Calculated properties

At the vdW-DF level, Nb1 Os3 Rh6 Ta2 [C2/m, no. 12] shows a density of states N(E) averaged over approximately EF ± 0.4 eV of 0.711 states/eV per atom.

According to hybrid DFT (HSE06), C1 N5 Zr6 [P-31m, no. 162] (with the lattice vectors of Nb₆CN₅) has a density of states N(E) averaged over approximately EF ± 0.4 eV of 0.221 states/eV per atom.

According to hybrid DFT (HSE06), As1 Ba2 La2 P1 [Imma, no. 74] has a density of states N(E) averaged over approximately EF ± 0.4 eV of 0.645 states/eV per atom.

According to DFT (PBEsol), C1 N5 Ti2 V4 [P3m1, no. 156] has a density of states N(E) averaged over approximately EF ± 0.4 eV of 0.504 states/eV per atom, a spin polarization ratio near the Fermi energy of 1.73 % and a maximum site-projected spin moment of 0.400 μ_B.

At the EV93 level, Bi2Te2SeS [P-1] (on the lattice of Sb2Te2SeS) shows a density of states N(E) averaged over approximately EF ± 0.4 eV of 0.453 states/eV per atom.

At the DFT (r2SCAN) level, C1 Ge13 [I-4m2, no. 119] (biaxial ε∥ = -1%, (001) plane) shows a density of states N(E) averaged over approximately EF ± 0.4 eV of 0.071 states/eV per atom, an E_strain of 2.056 meV atom⁻¹ and a direction-averaged in-plane stress σip (positive for tension) of -1.576 GPa.

According to r²SCAN+rVV10, Ga1 Ge3 In1 Te6 [R3m, no. 160] (with the lattice vectors of Ge₃BiGaTe₆) has a density of states N(E) averaged over approximately EF ± 0.4 eV of 0.263 states/eV per atom.

At the DFT (r2SCAN) level, Sb1 Y1 Zr1 [P4/nmm, no. 129] shows a density of states N(E) averaged over approximately EF ± 0.4 eV of 0.767 states/eV per atom and a frequency of the highest optical mode at Γ in the computed cell of 236.0 cm^-1.

At the BLYP level, Cu2 Nb1 [P6/mmm, no. 191] shows a density of states N(E) averaged over approximately EF ± 0.4 eV of 0.390 states/eV per atom.

At the DFT (PBEsol) level, Si1 Ta1 Zr1 [P4/nmm, no. 129] shows a density of states N(E) averaged over approximately EF ± 0.4 eV of 0.418 states/eV per atom.

At the DFT (r2SCAN) level, Bi3 Ga4 In2 P3 [P3m1, no. 156] shows a density of states N(E) averaged over approximately EF ± 0.4 eV of 0.121 states/eV per atom.

According to DFT (LDA), Cr8Al3B [P422] has a density of states N(E) averaged over approximately EF ± 0.4 eV of 0.931 states/eV per atom.